{"compound": "Y2Te4O11", "space_group": "C2/c", "system": "at 600 K", "method": "DFT-r2SCAN", "cubic force at classical thermal amplitudes (% of harmonic)": 22, "% of heat-carrying phonon scattering from 4ph processes": 16, "percentage contribution of tunneling to thermal conductivity": 40}
{"compound": "Sr2(SeO4)F2", "space_group": "C2/c", "system": "at 600 K", "method": "DFT-r2SCAN", "cubic force at classical thermal amplitudes (% of harmonic)": 24, "% of heat-carrying phonon scattering from 4ph processes": 21, "percentage contribution of tunneling to thermal conductivity": 36}